Computed values

formula; symmetry; method; minimum Γ-point optical phonon frequency using r2SCAN with a Hubbard U correction (imaginary modes negative) [1/cm]; highest Γ-point phonon frequency without LO-TO splitting (r2SCAN+U) [1/cm]; minimum phonon frequency over cell-doubling q-points calculated with r2SCAN+U (negative values indicate imaginary modes) [1/cm]; r2SCAN+U most negative phonon frequency (0 if no imaginary modes) [1/cm]; highest lattice vibrational frequency from r2SCAN with a Hubbard U correction [1/cm]; centroid of the r2SCAN+U phonon DOS [1/cm]
LiCrF4; Cmmm, no. 65; harmonic phonons (r²SCAN+U, with PBE+U's Born charges); 70; 568; 77; 0; 702; 331